Simulation summary

Calculations on LiTl$_2$GaF$_6$ (space group P-3m1) with r2SCAN meta-GGA yield a cell volume per atom of 15.1 Å³/atom.

With GGA-PBEsol, we obtain for AgCu$_7$ (space group Fm-3m) a cell volume per atom of 12.1 Å³/atom.

Calculations on Ba$_2$GeTe$_5$ (space group Cm) with PET-OMat-S (machine-learned potential) yield a cell volume per atom of 39.1 Å³/atom.

Calculations on Ga7P3As2Sb2 (space group R3m) with r2SCAN0+SOC yield a cell volume per atom of 23.0 Å³/atom.

Calculations on W$_2$SnSeS$_4$Te (space group Cm) with r2SCAN+rVV10 yield a cell volume per atom of 22.1 Å³/atom.

Calculations on MgLa$_2$ (space group P4/mmm) with r2SCAN meta-GGA yield a cell volume per atom of 33.6 Å³/atom.

Calculations on TaWMoSi6 (space group Fmm2) with PET-MAD-S 1.6 (machine-learned potential) yield a cell volume per atom of 13.6 Å³/atom.

With HSE06 hybrid DFT, we obtain for Rb$_2$K$_2$BeAs$_2$ (space group R-3m) a cell volume per atom of 36.9 Å³/atom.

Calculations on TiMoSi$_2$ (space group Pmn2$_1$) with rSCAN yield a cell volume per atom of 14.4 Å³/atom.

With DFT-LDA, we obtain for W$_3$MoS$_4$Te$_4$ (space group P3m1) a cell volume per atom of 20.2 Å³/atom.

Calculations on MgZrRhZn (space group F-43m) with r2SCAN-L yield a cell volume per atom of 16.9 Å³/atom.

With DFT-LDA, we obtain for YPdP (space group P6$_3$/mmc) a cell volume per atom of 17.8 Å³/atom.